Calculated properties

formula	space group	case	functional	remark	result
RbK2Bi	Fm-3m	Ba_Rb center, 1 in 8	PBEsol+D3	doubtful	total spin moment ms of the cell 0.000 μB; maximum local spin moment 0.000 μB
ZnTa2O6	P42/mnm	Na substituting for Ta, 1 in 8	LDA	doubtful: it includes the strain energy of another functional's geometry	substitution energy 13.59 eV
FeCoHfSi2	I-4m2	Si_Co⁰ center, 25-atom cell	PBEsol	-	average DOS within approximately ±0.4 eV of the Fermi level 0.560 states/eV per atom
K3H2F	I4/mmm	-	HSE06	-	calculated maximum gap around the Fermi energy 5.088 eV; calculated energy separation between the highest filled and lowest empty states 5.088 eV
GaB4P5	R3m	V_B⁰ center (site 3 of 4), 40-atom cell	PBEsol	-	average DOS within approximately ±0.4 eV of the Fermi level 0.150 states/eV per atom
In4S3Se3	C2	P_Se center (site 2 of 2), 1 in 9	HSE06	doubtful: it includes the strain energy of another functional's geometry	substitution energy 2.33 eV
MoAl5	P6322	Li_Al center (site 2 of 3), 2.5% Li	r2SCAN	-	average DOS within approximately ±0.4 eV of the Fermi level 0.208 states/eV per atom
Co3Ni5Cu2	P3m1	Pt_Ni center (site 2 of 5), 6.67% Pt	PBEsol	-	average DOS within approximately ±0.4 eV of the Fermi level 1.077 states/eV per atom; degree of spin polarisation around EF -63.50 %; total spin moment ms of the cell 24.11 μB; maximum local spin moment 1.748 μB
W2TiMoS8	P3m1	V_S⁰ center (site 6 of 8), 48-atom cell	r2SCAN+D3(BJ)	-	average DOS within approximately ±0.4 eV of the Fermi level 0.155 states/eV per atom
(110) Mg2Zn3Ga4 surface	Fmmm	8.8 Å film	HISS	-	calculated energy band gap 0.00 eV
La3Pt2Zn4	C2/m	Ni_Pt center, 1 in 6	r2SCAN	-	a-axis lattice constant 11.20 Å; b lattice parameter 4.410 Å; length of lattice vector c 8.610 Å; ⟨dNN⟩ (dopant site, 3-fold coordination) 2.491 Å; ΔV_atom/V_atom -0.639 %
(11-20) CrMo2CN2 surface	P-6m2	5.6 Å film	r2SCAN+rVV10	-	surface formation energy 3.10 J m⁻²
SnGe3	R-3	(11-20) surface, 10.3 Å film	PBEsol	-	work function φ 4.52 eV
(110) MnCo3B2 surface	Fmm2	7.2 Å film	PBEsol	-	surface formation energy 3.02 J m⁻²
KRbAsOF5	Imm2	-	LDA	doubtful	harmonic mean of the directional hole effective masses 2.394 m_0
VMo6	R-3m	neutral vanadium on the molybdenum site (next to 8 Mo), 28-atom cell, Mo-rich	PBEsol	-	defect formation energy 0.18 eV
FeCoPtNi	Pmmm	-	PBEsol	-	average DOS within approximately ±0.4 eV of the Fermi level 0.870 states/eV per atom; degree of spin polarisation around EF -34.19 %; maximum local spin moment 2.847 μB
V2CrMn	P4/mmm	Mo_Mn center, 1 in 8	v2-sregTM	-	average DOS within approximately ±0.4 eV of the Fermi level 0.688 states/eV per atom
NpFe2Ge2	I4/mmm	-	LDA	-	average DOS within approximately ±0.2 eV of the Fermi level 2.477 states/eV per atom; degree of spin polarisation around EF 73.49 %; maximum local spin moment 3.310 μB
Nb4W3Mo4	-	thin film exposing the (110) face, about 9 Å thick (on the ordered crystal's own axes), with Cr for the outermost W	HSEsol	-	work function φ 4.22 eV
ScSbSe2Te	P1	-	r2SCAN+D3(BJ)	-	a-axis lattice constant 3.998 Å; b lattice parameter 7.005 Å; length of lattice vector c 10.09 Å
Cs2La2SSe3	P3m1	As_Se center (site 2 of 3), 8.33% As	Hartree-Fock	doubtful: the cells may be in different spin or electronic states, so their differences needn't come from the stated change	calculated maximum gap around the Fermi energy 6.618 eV; calculated energy separation between the highest filled and lowest empty states 6.618 eV
(11-20) CdZn2STe2 surface	P3m1	8.5 Å film	HSE06	-	surface formation energy 0.28 J m⁻²
Rb4PtP2	C2/m	-	r2SCAN	-	a-axis lattice constant 10.07 Å; b lattice parameter 5.816 Å; length of lattice vector c 9.669 Å; mass density 3.743 g/cc; mean nearest-neighbor separation 2.954 Å; mean P NN distance 2.238 Å